{"compound": "largely disordered VZr in contact with a-HfO2, with 7 O/nm² at the interface", "method": "r²SCAN", "remark": "a learned potential made the glass; this method failed its lab check", "effective work function [eV]": 3.435}
{"compound": "InAs1−xSbx (x = 0.8125)/InxAl1−xSb (x = 0.875) heterostructure, (001) orientation, at the in-plane lattice constant of InSb", "method": "HSE06+SOC", "remark": "a layer has next to no gap", "electron barrier from the first layer into the second [eV]": 0.355, "hole barrier from the first layer into the second [eV]": 0.009, "theoretical first layer's gap [eV]": -0.130, "theoretical second layer's gap [eV]": 0.234}
{"compound": "P-3m1 La2O3(0001) on I-42d ZnCN2(110)", "method": "r2SCAN+rVV10 with HSE06 band edges", "valence offset (film less substrate) [eV]": -0.03, "conduction offset (film less substrate) [eV]": 0.32}
{"compound": "amorphous SiO2/largely crystalline HfO2 with an oxide layer of Ga, at 3.6×10¹⁴ cations/cm²", "method": "r2SCAN with HSE06's opening", "remark": "a learned potential made the glass; this method failed its lab check", "theoretical slab gap [eV]": 4.979}
{"compound": "MoSe2/In2Se3-oct vdW heterojunction", "method": "r2SCAN+rVV10", "binding energy [meV/Å²]": 15.41, "spacing [Å]": 3.461, "interface dipole [eV]": -0.175}
{"compound": "GaAs/Ge heterostructure, (110) orientation, at the in-plane lattice constant of Ge", "experiment": "the interface of GaAs with Ge: valence band offset 0.53 eV (Ge's edge is the higher, (001) face)", "method": "HSE06+SOC", "hole barrier from the first layer into the second [eV]": -0.582, "theoretical first layer's gap [eV]": 1.306, "theoretical second layer's gap [eV]": 0.716}
{"compound": "Al(111) bonded to Ta2C(01−12) (anti-CdI2 structure)", "method": "r2SCAN+rVV10", "spacing [Å]": 1.89}
{"compound": "Ti5Si3 on AlP(001)", "method": "r2SCAN with HSE06 band edges", "remark": "this method failed a lab check: a barrier's change between two contacts on one III–V crystal; this method failed a lab check: a barrier's change between two nitrides or other such compounds on Si or Ge", "electron barrier [eV]": 0.55, "hole barrier [eV]": 1.71}
{"compound": "Co(0001) bonded to O-terminated PtCoO2(0001) (delafossite structure)", "method": "r2SCAN+rVV10", "work of separation [J/m²]": 3.29, "work of adhesion (at most twice the metal's surface energy) [J/m²]": 3.29, "contact angle [degrees]": 73, "spacing [Å]": 1.85}
{"compound": "orthorhombic Sb2S3(100)/tetragonal AgGaTe2(101)", "method": "r2SCAN+rVV10", "work of separation [J/m²]": 0.22, "shortest distance across [Å]": 2.66, "interface dipole [eV]": -0.33}
{"compound": "cubic CsCl(110)/trigonal BeF2(10-11)", "method": "r2SCAN+rVV10", "work of separation [J/m²]": 0.43, "shortest distance across [Å]": 2.01, "interface dipole [eV]": -1.15}
{"compound": "tetragonal NbPd3(101)/monoclinic BaTi2O5(10-1)", "method": "r2SCAN+rVV10", "shortest distance across [Å]": 1.94, "interface dipole [eV]": 0.92}
{"compound": "Fm-3m Na2O(111) on P63/mmc WSe2(0001)", "method": "r2SCAN+rVV10", "work of separation [J/m²]": 0.32, "shortest distance across [Å]": 3.06, "interface dipole [eV]": -1.04}
{"compound": "AlxGa1−xN (x = 0.375)/AlN heterostructure, (0001) orientation, at the in-plane lattice constant of AlN", "method": "HSE06+SOC", "electron barrier from the first layer into the second [eV]": 0.968, "theoretical first layer's gap [eV]": 4.133, "theoretical second layer's gap [eV]": 5.636}
{"compound": "Fm-3m Li3Sb(100) on F-43m GaSb(110)", "method": "r2SCAN+rVV10", "work of separation [J/m²]": 0.65, "shortest distance across [Å]": 2.67, "interface dipole [eV]": -1.95}
{"compound": "amorphous Be0.8In0.2O1.1 on GaN", "method": "r2SCAN with hybrid band edges", "remark": "a learned potential made the glass; this method failed a lab check: barrier for electrons", "electron barrier [eV]": 0.724}
{"compound": "orthorhombic Ca3Ti2O7(100) grown on tetragonal Sr2ZnN2(001)", "method": "r2SCAN+rVV10 with HSE06 band edges", "valence offset (film less substrate) [eV]": -2.23, "conduction offset (film less substrate) [eV]": 0.18}
{"compound": "tetragonal BaMoO4(001) grown on tetragonal AgIn5Se8(001)", "method": "r2SCAN+rVV10 with HSE06 band edges", "valence offset (film less substrate) [eV]": -2.05, "conduction offset (film less substrate) [eV]": 2.29}
{"compound": "cubic Al(110)/monoclinic Pb2O3(100)", "method": "r2SCAN+rVV10", "shortest distance across [Å]": 1.75, "interface dipole [eV]": -0.04}
{"compound": "crystalline Ta3MoN4 in contact with a-HfSiO4, with 7 O/nm² at the interface", "method": "r²SCAN", "remark": "a learned potential made the glass", "work function of the parted electrode [eV]": 5.980}
{"compound": "P63/mcm Y5Ge3(10-10) on Fd-3m La2Hf2O7(110)", "method": "r2SCAN+rVV10 with HSE06 band edges", "remark": "this method failed a lab check: a barrier's change between two metals on one substrate", "electron barrier [eV]": 1.42, "hole barrier [eV]": 4.48}
{"compound": "Zr3Nb in contact with a-SiO2", "method": "r2SCAN with HSE06 band edges", "remark": "a learned potential made the glass; doubtful", "hole barrier [eV]": 5.62}
{"compound": "Ir(001) bonded to CaZrO3(001) (orthorhombic perovskite structure)", "method": "r2SCAN+rVV10", "remark": "this method failed a lab check: a work of adhesion's change between two substrates", "work of separation [J/m²]": 2.10, "work of adhesion (at most twice the metal's surface energy) [J/m²]": 2.10, "contact angle [degrees]": 114}
{"compound": "Ir(111) on C(111) (diamond structure)", "method": "r2SCAN+rVV10 with HSE06 band edges", "electron barrier [eV]": 4.03}